Calculated properties

the gas-phase ion-pair formation e⁻ + BH2(OEt) → BH2⁻ + OEt⁺ (rearranged) + e⁻ was studied in r²SCAN-D4//ωB97X-D3(BJ) (remark: not checked against measurements; a ground state's spin is unsure), where its Eth (thermochemical, 0 K) equals 11.61 eV.

the gas-phase reaction WCl6 + H2O → WCl5(OH) + HCl was studied in transition-state theory on ωB97M-V//PBE0-D3(BJ) (remark: not checked against measurements; the barrier from the reactants' complex may be much higher), where its log10 of the rate per molecule in s⁻¹ at a co-reactant partial pressure of 100 Pa and 200 °C equals -5.8, its log10 of the rate per molecule in s⁻¹ at a co-reactant partial pressure of 100 Pa and 300 °C equals -4.2 and its log10 of the rate per molecule in s⁻¹ at a co-reactant partial pressure of 100 Pa and 400 °C equals -3.0.

the loss of one H atom from adsorbed AlHI to the Cu(111) surface, leaving AlI* and H* was studied in rev-vdW-DF2 (remark: this method puts whole depositions too far uphill; an adsorbate has partly split), where its ΔrE for separately adsorbed species equals -0.02 eV.

LaNiSn2 in Cmcm (r2SCAN structure, axes a < c < b) was studied in LAK, where its ballistic conductance per unit area across the (111) plane equals 0.439 ×10¹⁵ S/m².

Cu on Ga's site in wurtzite GaN in P63mc (charge +1, spin 3/2, about C3v symmetry, nucleus: Ga with 4 N at 1.93 to 1.98 Å, 3.2 Å from the atom with the most spin, mean of 3 alike) was studied in PBEsol on HSE06 geometries (remark: the isotropic part lacks core polarization), where its Fermi contact term for ⁶⁹Ga equals -14.0 MHz and its b(⁶⁹Ga) (axial hf term, A∥ = a + 2b) equals 1.35 MHz.

the gas-phase dissociative electron attachment e⁻ + TiOF2 → TiF2⁻ + O was studied in r²SCAN-D4//ωB97X-D3(BJ) (remark: not checked against measurements), where its Eth (thermochemical, 0 K) equals 6.12 eV.

Within DFT (r2SCAN), Ru at the Σ5 (210)[001] symmetric tilt grain boundary in fcc Ir (boundary loaded with 1.21 solute atoms per nm²) (remark: this method missed its lab check; the solute's site lies off the boundary plane) is found to have a strongest-binding-site segregation energy, relative to the most stable site in bulk Ir (negative if bound) of -0.01 eV.

a bilayer of α-In2Se3 (fourfold side up) on α-In2Se3 (fourfold side down) in AbBcA AcBbA stacking (at +2% biaxial strain, sites lettered from the bottom, anions in capitals) was studied in DFT (LDA) (remark: not checked against measurements), where its ΔE vs. AbBcA BaCcB stacking equals 117.34 meV per unit cell and its vdW gap d_vdW (atomic plane to atomic plane) equals 3.732 Å.